Computed values

crystal, space group, system, functional, result
ordered W0.75Mo0.25Se2, "P-6m2, No. 187", -3% biaxial strain parallel to (0001), PBE+D3(BJ), lattice parameter a 3.182 Å; lattice parameter c 25.86 Å; density 9.370 g/cm³; average distance from each atom to its closest neighbor 2.518 Å; shortest Mo nearest-neighbour distance 2.511 Å; maximum first-shell Mo–neighbour separation r_max 2.511 Å
InSi2SbO8, "I-4m2, No. 119", -, vdW-DF-C09, V/N 11.1 A^3/atom